crystal	symmetry	system	method	result
PbO2	Pnma	-	HSE06 + SOC	equilibrium electron-hole pair density of the undoped crystal at 300 K 1.2e+15 cm⁻³; equilibrium electron-hole pair density of the undoped crystal at 600 K 5.4e+17 cm⁻³; equilibrium electron-hole pair density of the undoped crystal at 900 K 5.2e+18 cm⁻³
Ag4K2S3	C2/m	-	DFT (r2SCAN)	vibrational free energy at 50 K 21 meV/atom; vibrational free energy at 100 K 14 meV/atom; vibrational free energy at 200 K -14 meV/atom; vibrational free energy at 298 K -54 meV/atom; vibrational free energy at 600 K -219 meV/atom; vibrational free energy at 1000 K -498 meV/atom
InGaVF6	P312	at 300 K	r2SCAN+U	median mean free path of heat-carrying phonons 2.0 nm; median velocity of the phonons responsible for heat conduction 1.6 km s⁻¹; median lifetime of heat-carrying phonons 1.3 ps
AgCsTe3U	Cmcm	calculated at 300 K	r2SCAN+rVV10	median group velocity of heat-carrying phonons along the direction of lowest thermal conductivity 0.71 km s⁻¹; median lifetime of the phonons responsible for heat conduction along the hardest heat-flow direction 17 ps
niobium oxytrifluoride	Cmcm	electron transport	r2SCAN + SOC	300 K Seebeck coefficient when doped to 1e+18 carriers per cubic centimeter -572 uV/K; 300 K Seebeck coefficient when doped to 1e+19 carriers per cubic centimeter -374 uV/K; 300 K Seebeck coefficient when doped to 1e+20 carriers per cubic centimeter -183 uV/K; 300 K Seebeck coefficient when doped to 1e+21 carriers per cubic centimeter -34 uV/K
AlVO4	C2/m	-	DFT (r2SCAN)	energy above the ground-state hull 11 meV/atom; cohesive energy 6.12 eV/atom; mass per unit volume 3.70 g cm⁻³
CdCu2S2Se2Si	C2	holes	HSE06 + SOC	900 K Seebeck coefficient when doped to 1e+18 carriers per cubic centimeter 746 uV/K; 900 K Seebeck coefficient when doped to 1e+19 carriers per cubic centimeter 549 uV/K; 900 K Seebeck coefficient when doped to 1e+20 carriers per cubic centimeter 356 uV/K; 900 K Seebeck coefficient when doped to 1e+21 carriers per cubic centimeter 187 uV/K
AsCs2NaO4	P2_1/m	calculated at 300 K	DFT (r2SCAN)	frequency at 50% cumulative lattice thermal conductivity 30 1/cm; frequency at 90% cumulative lattice thermal conductivity 97 1/cm